First-principles data

## Cs2RbRuO4 (C2, monoclinic)
HSE06 results
calculated least direct gap: 2.24 eV